DFT results

Formula; Case; Method; Remark; Result
free-standing (110) slab of monoclinic (P21/c) Hf₀.₅Zr₀.₅O₂ with 8 cation layers; alternating Hf/Zr planes, under +3% in-plane biaxial strain, no adsorbates; r²SCAN+rVV10; not checked against measurements; "interlayer spacing between cation layers 1 and 2 (numbered from the surface, averaged over both faces) 1.171 angstrom; interlayer spacing between cation layers 2 and 3 (numbered from the surface, averaged over both faces) 2.283 angstrom; interlayer spacing between cation layers 3 and 4 (numbered from the surface, averaged over both faces) 1.352 angstrom; interlayer spacing between cation layers 4 and 5 (numbered from the surface, averaged over both faces) 2.182 angstrom"
freestanding (110)-oriented film of SnO₂ in the α-PbO₂ structure (Pbcn, 4 cation layers thick); indices in the a, b, c = 4.7, 5.7, 5.2 Å setting, adsorbate-free; r²SCAN+rVV10; not checked against measurements; "interlayer spacing between cation layers 1 and 2 (numbered from the surface, averaged over both faces) 3.622 angstrom; interlayer spacing between cation layers 2 and 3 (numbered from the surface, averaged over both faces) 3.623 angstrom"
vacuum-separated ZrO₂ (001) slab containing 6 cation planes and constructed from the non-centrosymmetric orthorhombic structure (space group Pca2_1); polar axis along c, 1 × (O → 2 F) per face per 27 Å² cell, face polarity as cut; r²SCAN+rVV10; "not checked against measurements; the film left that phase as it relaxed, and what it became depends on the search"; "interlayer spacing between cation layers 1 and 2 (numbered from the positively polarized surface) 2.653 angstrom; interlayer spacing between cation layers 2 and 3 (numbered from the positively polarized surface) 2.632 angstrom; interlayer spacing between cation layers 3 and 4 (numbered from the positively polarized surface) 2.633 angstrom; interlayer spacing between cation layers 4 and 5 (numbered from the positively polarized surface) 2.632 angstrom; interlayer spacing between cation layers 5 and 6 (numbered from the positively polarized surface) 2.653 angstrom"
unsupported 12-cation-layer HfO₂ (112) slab cleaved from the tetragonal P42/nmc phase; orientation given in the axes of a 3.6 × 3.6 × 5.2 Å cell, both faces clean, constrained to its original symmetry; r²SCAN+rVV10; "not checked against measurements; keeps its phase only while its symmetry is held"; "interlayer spacing between cation layers 1 and 2 (numbered from the surface, averaged over both faces) 1.362 angstrom; interlayer spacing between cation layers 2 and 3 (numbered from the surface, averaged over both faces) 2.081 angstrom; interlayer spacing between cation layers 3 and 4 (numbered from the surface, averaged over both faces) 1.683 angstrom; interlayer spacing between cation layers 4 and 5 (numbered from the surface, averaged over both faces) 1.844 angstrom; interlayer spacing between cation layers 5 and 6 (numbered from the surface, averaged over both faces) 1.789 angstrom; interlayer spacing between cation layers 6 and 7 (numbered from the surface, averaged over both faces) 1.808 angstrom"
free-standing α-Al₂O₃(011̄2) slab (corundum, R3̄c) with 8 cation layers; H₂O adsorbed on both surfaces at 2 per 24 Å² each, indexed to lattice parameters 4.8, 4.8 and 13.0 Å; r²SCAN+rVV10; not checked against measurements; "interlayer spacing between cation layers 1 and 2 (numbered from the surface, averaged over both faces) 1.469 angstrom; interlayer spacing between cation layers 2 and 3 (numbered from the surface, averaged over both faces) 2.047 angstrom; interlayer spacing between cation layers 3 and 4 (numbered from the surface, averaged over both faces) 1.419 angstrom; interlayer spacing between cation layers 4 and 5 (numbered from the surface, averaged over both faces) 2.056 angstrom"
a free-standing (100) film of 4 cation layers cut from rock salt (Fm-3m) AlN; bare; r²SCAN+rVV10; not checked against measurements; "interlayer spacing between cation layers 1 and 2 (numbered from the surface, averaged over both faces) 1.979 angstrom; interlayer spacing between cation layers 2 and 3 (numbered from the surface, averaged over both faces) 2.032 angstrom"
wurtzite ZnO (101̄0) slab model (space group P63mc, 6 cation layers, no substrate); 2×1 slab, coverage of 1 NH₃ per 34 Å² on each face; r²SCAN+rVV10; "not checked against measurements; sensitive to the arrangement of H"; "interlayer spacing between cation layers 1 and 2 (numbered from the surface with the higher vacuum level) 2.737 angstrom; interlayer spacing between cation layers 2 and 3 (numbered from the surface with the higher vacuum level) 2.790 angstrom; interlayer spacing between cation layers 3 and 4 (numbered from the surface with the higher vacuum level) 2.795 angstrom; interlayer spacing between cation layers 4 and 5 (numbered from the surface with the higher vacuum level) 2.790 angstrom; interlayer spacing between cation layers 5 and 6 (numbered from the surface with the higher vacuum level) 2.737 angstrom"
a free-standing (101) film of 4 cation layers cut from anatase (I41/amd) TiO2; 2×1 cell, with 5 H2O taken up on each face per 39 Å² cell; r²SCAN+rVV10; not checked against measurements; "interlayer spacing between cation layers 1 and 2 (numbered from the surface, averaged over both faces) 3.514 angstrom; interlayer spacing between cation layers 2 and 3 (numbered from the surface, averaged over both faces) 3.499 angstrom"